Simulation summary

According to GGA-PBEsol, ordered Hg0.5Zn0.5PbSe0.5Te1.5 (Pmm2, orthorhombic) has a density ρ of 6.518 g/cm³, an average nearest-neighbor distance of 2.733 Å, an a of 4.506 Å, a unit-cell parameter b of 9.260 Å, a lattice parameter c of 6.973 Å and an average distance from the Pb site to its 4 nearest neighbors of 3.063 Å.
According to GGA-PBEsol, trinickel boride (Ni3B) (I-42m, tetragonal) has a density ρ of 8.615 g/cm³, an average nearest-neighbor distance of 2.072 Å, an a of 8.323 Å, a lattice parameter c of 4.160 Å and a Ni-site bond distance averaged over the first neighbor shell of 2.434 Å. In experiments on Ni3B (Pnma), the density is 8.17 g/cm³ (298 K).
According to r2SCAN meta-GGA, BaZn2Si (P63/mmc) has a density ρ of 5.223 g/cm³, an average nearest-neighbor distance of 2.771 Å, an a of 4.303 Å, a lattice parameter c of 11.74 Å and a closest interatomic contact involving zinc of 2.581 Å.
According to r2SCAN meta-GGA, AlRu2Nb (P4/mmm, tetragonal) (P4/mmm configuration, 67% heteroatomic pairs) has a density ρ of 9.190 g/cm³ and an average nearest-neighbor distance of 2.664 Å.
According to r2SCAN meta-GGA, ordered In0.5Ga1.5Al2NAs3 (Cm, monoclinic) has a density ρ of 4.423 g/cm³, an average nearest-neighbor distance of 2.283 Å, an a of 25.10 Å, a unit-cell parameter b of 3.951 Å, a lattice parameter c of 6.985 Å and a lattice parameter β (conventional cell) of 99.66 deg.
According to GGA-PBEsol, Nb2Sn (P63/mmc) has a density ρ of 9.056 g/cm³, an average nearest-neighbor distance of 2.780 Å, an a of 4.791 Å, a lattice parameter c of 5.617 Å and a Nb-site bond distance averaged over the first neighbor shell of 3.015 Å.
According to r2SCAN meta-GGA, MnHgNa2Cl6 (R3, rhombohedral) (AFM, alternating (10-10) planes) has a density ρ of 3.577 g/cm³ and an average nearest-neighbor distance of 2.582 Å.
According to r2SCAN meta-GGA, ordered SnS0.4Se0.4Te0.2 (R3m, rhombohedral) has a density ρ of 5.672 g/cm³, an average nearest-neighbor distance of 2.875 Å, an a of 4.232 Å, a lattice parameter c of 53.40 Å and an average distance from the Sn site to its 6 nearest neighbors of 3.033 Å.
According to GGA-PBEsol, Cu2NbTi3 (P4/mmm, tetragonal) has a density ρ of 6.733 g/cm³, an average nearest-neighbor distance of 2.675 Å, an a of 3.154 Å, a lattice parameter c of 9.013 Å and an average distance from the Nb site to its 8 nearest neighbors of 2.726 Å.
According to r2SCAN meta-GGA, cubic Laves phase Ni2Zr has a density ρ of 8.381 g/cm³, an average nearest-neighbor distance of 2.586 Å, an a of 6.915 Å and an average distance from the Ni site to its 6 nearest neighbors of 2.445 Å. When it is measured, a = 6.915 Å (C15).
According to GGA-PBEsol, VSrS3 (Cmc21, orthorhombic) has a density ρ of 3.967 g/cm³, an average nearest-neighbor distance of 2.430 Å, an a of 6.506 Å, a unit-cell parameter b of 11.09 Å, a lattice parameter c of 5.448 Å and an average distance from the Sr site to its 12 nearest neighbors of 3.254 Å.
According to r2SCAN meta-GGA, Bi2SnIn5AsTe (P1, triclinic) has a density ρ of 6.131 g/cm³, an average nearest-neighbor distance of 2.771 Å, an a of 6.584 Å, a unit-cell parameter b of 8.045 Å, a lattice parameter c of 8.049 Å and an average distance from the Bi site to its 4 nearest neighbors of 2.918 Å.
At the GGA-PBEsol level, Pd2Co3V (C2/m, monoclinic) (remark: doubtful) shows a density ρ of 10.08 g/cm³, an average nearest-neighbor distance of 2.541 Å, an a of 8.142 Å, a unit-cell parameter b of 3.638 Å, a lattice parameter c of 5.158 Å and a lattice parameter β (conventional cell) of 108.1 deg.
According to r2SCAN meta-GGA, ordered Ta0.5Nb0.5As0.5Sb0.5 (Cm, monoclinic) has a density ρ of 10.12 g/cm³, an average nearest-neighbor distance of 2.659 Å, an a of 12.48 Å, a unit-cell parameter b of 3.570 Å, a lattice parameter c of 7.220 Å and a lattice parameter β (conventional cell) of 106.2 deg.
According to r2SCAN meta-GGA, Zn4La3Si2 (P-62m, hexagonal) has a density ρ of 6.130 g/cm³, an average nearest-neighbor distance of 2.875 Å, an a of 7.185 Å, a lattice parameter c of 4.449 Å and an average distance from the La site to its 15 nearest neighbors of 3.380 Å.
At the GGA-PBEsol level, Pd7Zr2 (C2/m, monoclinic) shows a density ρ of 10.62 g/cm³, an average nearest-neighbor distance of 2.597 Å, an a of 4.942 Å, a unit-cell parameter b of 9.088 Å, a lattice parameter c of 6.896 Å and a lattice parameter β (conventional cell) of 110.5 deg.
According to GGA-PBEsol, Cu2RuV (P4/mmm, tetragonal) has a density ρ of 9.486 g/cm³, an average nearest-neighbor distance of 2.455 Å, an a of 3.471 Å, a lattice parameter c of 4.054 Å and an average distance from the Cu site to its 12 nearest neighbors of 2.597 Å.
At the r2SCAN meta-GGA level, RhLuH6 (R-3m, rhombohedral) shows a density ρ of 7.493 g/cm³, an average nearest-neighbor distance of 1.722 Å, an a of 4.339 Å, a lattice parameter c of 11.58 Å and an average distance from the Lu site to its 12 nearest neighbors of 2.389 Å.
According to rVV10, C16H4Cl4As4 (P-1) (at 1.5 GPa) has a density ρ of 2.702 g/cm³.
According to rVV10, ReV3S6Se2 (Imm2, orthorhombic) has a density ρ of 5.127 g/cm³, an average nearest-neighbor distance of 2.399 Å, an a of 3.223 Å, a unit-cell parameter b of 24.78 Å, a lattice parameter c of 5.591 Å and an average distance from the V site to its 6 nearest neighbors of 2.419 Å.
According to r2SCAN meta-GGA, ordered GaAs0.75Sb0.25 (P-4m2, tetragonal) has a density ρ of 5.362 g/cm³, an average nearest-neighbor distance of 2.491 Å, an a of 4.097 Å, a lattice parameter c of 11.54 Å and an average distance from the Ga site to its 4 nearest neighbors of 2.506 Å.
According to r2SCAN meta-GGA, Pb3SiC (Ima2, orthorhombic) has a density ρ of 9.431 g/cm³, an average nearest-neighbor distance of 2.406 Å, an a of 2.995 Å, a unit-cell parameter b of 6.003 Å, a lattice parameter c of 25.92 Å and a Pb-site bond distance averaged over the first neighbor shell of 3.045 Å.
According to GGA-PBEsol, CsNa3S2 (P-4m2) has a density ρ of 2.571 g/cm³, an average nearest-neighbor distance of 2.989 Å, an a of 4.951 Å, a lattice parameter c of 7.010 Å and an average distance from the Na site to its 4 nearest neighbors of 2.989 Å.
At the HSE06 hybrid DFT level, WLi4O5 (I4, tetragonal) shows a density ρ of 5.430 g/cm³, an average nearest-neighbor distance of 1.901 Å, an a of 6.601 Å, a lattice parameter c of 4.093 Å and an average distance from the Li site to its 6 nearest neighbors of 2.122 Å.